First-principles data

At the r²SCAN+rVV10 level, one CO2 molecule in SiOCN (amorphous, 11 at% H, model formula Si$_{40}$O$_{40}$N$_{18}$C$_{10}$H$_{14}$) (at one cell's bottleneck, in a ring of 10 Si, 3 C and 7 O atoms, centred 1.48 Å from the nearest atom of the undisturbed glass, closest contact O to H 2.06 Å, at the transition state) (remark: the glass is a bond-switching model; for the intact gas, which may also react with the glass) shows a total Bader charge of the molecule of -0.03 e, a greatest distance between bonded atoms of the molecule of 1.170 Å, a maximum displacement magnitude among the glass matrix atoms of 1.18 Å and a strain energy E$_{strain}$ of the host glass of 0.51 eV.

According to r²SCAN+rVV10, one triplet O2 molecule in normal-density SiO$_{2}$ continuous random network generated by bond switching (at one cell's bottleneck, in a ring of 7 Si and 7 O atoms, centred 2.46 Å from the nearest atom of the undisturbed glass, closest contact O to O 2.52 Å, at the transition state) (remark: the glass is a bond-switching model; the search can miss sites where the gas takes an electron or reacts) has a total Bader charge of the molecule of -0.04 e, a ratio of the molecule's spin magnetic moment to its gas-phase value of 0.98, a bond distance within the molecule of 1.225 Å, a maximum displacement magnitude among the glass matrix atoms of 0.19 Å and a strain energy E$_{strain}$ of the host glass of 0.16 eV.

According to r²SCAN+rVV10, one NO molecule in hydrogenated amorphous SiCN with 39 atomic percent hydrogen (simulated as Si$_{36}$N$_{22}$C$_{28}$H$_{54}$) (energetically preferred site in one glass model, centered 2.8 Å from the nearest atom of the unperturbed network, closest approach N–H at 2.51 Å, guest at rest) (remark: the glass is a bond-switching model; the search can miss sites where the gas takes an electron or reacts) has a total Bader charge of the molecule of -0.05 e, a ratio of the molecule's spin magnetic moment to its gas-phase value of 0.97, a bond distance within the molecule of 1.167 Å, a maximum displacement magnitude among the glass matrix atoms of 0.07 Å and a strain energy E$_{strain}$ of the host glass of 0.00 eV.

At the r²SCAN+rVV10 level, one CO molecule in a-SiC:H with 42 at.% H (modeled as Si$_{40}$C$_{44}$H$_{60}$) (at one cell's bottleneck, in a ring of 10 Si and 10 C atoms, centred 1.61 Å from the nearest atom of the undisturbed glass, closest contact C to H 1.85 Å, at the transition state) (remark: the glass is a bond-switching model; for the intact gas, which may also react with the glass) shows a total Bader charge of the molecule of -0.11 e, a bond distance within the molecule of 1.144 Å, a maximum displacement magnitude among the glass matrix atoms of 1.09 Å and a strain energy E$_{strain}$ of the host glass of 0.97 eV.